PBEsol gives randomly placed Co atoms on Cu sites in Cu (space group Fm-3m) (2.9 per 100 lattice sites, begun with parallel moments) (remark: a cell was relaxed with other moments than it ended with) a typical nearest-neighbor distance d(Co–Co) of 3.92 Å, a typical separation of Co from its nearest Cu neighbour of 2.48 Å and a typical nearest-neighbor distance d(Cu–Cu) of 2.50 Å.